Calculated properties

formula & symmetry & method & result \\
\hline
Hf4CoPt & I422 & r2SCAN & absolute local spin moment on Co including SOC 0.88 μB \\
protactinium(IV) chloride & I4$_{1}$/amd, no. 141 & r2SCAN+rVV10 & absolute local spin moment on Pa including SOC 0.84 μB \\
Tl$_{3}$Ac$_{2}$NpSe$_{6}$ & C2/m, no. 12 & r2SCAN+rVV10 & absolute local spin moment on Np including SOC 3.58 μB \\
Tl$_{2}$BaMnBr$_{6}$ & P2$_{1}$/c, no. 14 & r2SCAN+U+rVV10 & absolute local spin moment on Mn including SOC 4.56 μB \\
Cu$_{10}$Co$_{4}$MnSn$_{5}$S$_{20}$ & I$\bar{4}$, no. 82 & r2SCAN & absolute local spin moment on Co including SOC 2.25 μB; absolute local spin moment on Mn including SOC 4.13 μB \\
HgCd$_{2}$PuO$_{6}$ & P1, no. 1 & r2SCAN+U & absolute local spin moment on Pu including SOC 1.88 μB; net spin magnetisation including spin-orbit coupling 1.91 μB per formula unit \\
Rb$_{2}$U$_{2}$HfSe$_{6}$ & C2/m, no. 12 & r2SCAN+rVV10 & absolute local spin moment on U including SOC 2.41 μB \\
K2NaNpF6 & P21/c & r2SCAN & absolute local spin moment on Np including SOC 3.30 μB; net spin magnetisation including spin-orbit coupling 3.88 μB per formula unit \\
MnPt$_{4}$CuGa$_{2}$ & P4/mmm, no. 123 & r2SCAN & absolute local spin moment on Mn including SOC 3.94 μB \\
LaSc2Pt2 & I4/mmm & r2SCAN & absolute local spin moment on La including SOC 0.05 μB; net spin magnetisation including spin-orbit coupling 0.24 μB per formula unit \\
CaFeSnF6 & P42nm & r2SCAN+U & absolute local spin moment on Fe including SOC 3.42 μB; net spin magnetisation including spin-orbit coupling 4.00 μB per formula unit \\
CoTaWO$_{6}$ & P4$_{2}$nm, no. 102 & r2SCAN+U & absolute local spin moment on Co including SOC 2.59 μB; absolute local spin moment on W including SOC 0.43 μB \\
NiPt$_{2}$Au & R$\bar{3}$m, no. 166 & r2SCAN & absolute local spin moment on Ni including SOC 1.13 μB; absolute local spin moment on Pt including SOC 0.20 μB; net spin magnetisation including spin-orbit coupling 1.46 μB per formula unit \\
KBiCuCl6 & C2 & r2SCAN+rVV10 & absolute local spin moment on Cu including SOC 0.60 μB; net spin magnetisation including spin-orbit coupling 1.00 μB per formula unit \\
Ti$_{6}$Sn$_{2}$O & P$\bar{3}$m1, no. 164 & r2SCAN & absolute local spin moment on Ti including SOC 0.22 μB \\
Y6CrSb2 & P-62m & r2SCAN+rVV10 & absolute local spin moment on Cr including SOC 3.60 μB; net spin magnetisation including spin-orbit coupling 0.77 μB per formula unit \\
RaCoO2Br & Cmcm & r2SCAN+U & absolute local spin moment on Co including SOC 1.74 μB \\
LiNpMo2O8 & C2 & r2SCAN+U & absolute local spin moment on Np including SOC 3.29 μB; net spin magnetisation including spin-orbit coupling 3.88 μB per formula unit \\
BiPdF6 & Fm-3m & r2SCAN & absolute local spin moment on Pd including SOC 0.76 μB; net spin magnetisation including spin-orbit coupling 0.99 μB per formula unit \\
CrVWO$_{6}$ & P$\bar{3}$1c, no. 163 & r2SCAN+U & absolute local spin moment on Cr including SOC 2.41 μB; absolute local spin moment on V including SOC 1.59 μB; net spin magnetisation including spin-orbit coupling 5.00 μB per formula unit \\
NiPd$_{6}$Sb$_{2}$ & R$\bar{3}$m, no. 166 & r2SCAN & absolute local spin moment on Ni including SOC 0.00 μB \\
Ti$_{6}$IrPd$_{5}$ & Immm, no. 71 & r2SCAN & absolute local spin moment on Ti including SOC 0.56 μB \\
Na$_{2}$Li$_{2}$NpO$_{4}$ & C2/m, no. 12 & r2SCAN+U & absolute local spin moment on Np including SOC 2.41 μB \\
LaCeSbBr$_{2}$ & P3m1, no. 156 & r2SCAN+rVV10 & absolute local spin moment on Ce including SOC 1.07 μB; net spin magnetisation including spin-orbit coupling 1.12 μB per formula unit \\
KTlCuBr$_{4}$ & P$\bar{1}$, no. 2 & r2SCAN+U+rVV10 & absolute local spin moment on Cu including SOC 0.42 μB \\
PaS2Br2 & C2/m & r2SCAN+rVV10 & absolute local spin moment on Pa including SOC 0.79 μB; net spin magnetisation including spin-orbit coupling 0.93 μB per formula unit \\
MnAuI$_{6}$ & C2/m, no. 12 & r2SCAN+U+rVV10 & absolute local spin moment on Mn including SOC 4.37 μB; net spin magnetisation including spin-orbit coupling 4.17 μB per formula unit \\
MgHfCo$_{2}$ & P4/mmm, no. 123 & r2SCAN & absolute local spin moment on Co including SOC 1.11 μB \\
Na$_{2}$TlHgCl$_{6}$ & R3, no. 146 & r2SCAN+rVV10 & absolute local spin moment on Tl including SOC 0.15 μB \\
Tl$_{2}$Cu$_{5}$Cm$_{3}$S$_{8}$ & Cm, no. 8 & r2SCAN & abs(m$_{s}$) on Cm (SOC) 6.44 μB \\
RbNiPaTe$_{3}$ & P2$_{1}$/m, no. 11 & r2SCAN+rVV10 & absolute local spin moment on Ni including SOC 0.11 μB; absolute local spin moment on Pa including SOC 0.19 μB; net spin magnetisation including spin-orbit coupling 0.11 μB per formula unit \\
NbNiIrGa & I$\bar{4}$m2, no. 119 & r2SCAN & absolute local spin moment on Nb including SOC 0.17 μB; absolute local spin moment on Ni including SOC 0.64 μB; net spin magnetisation including spin-orbit coupling 0.98 μB per formula unit \\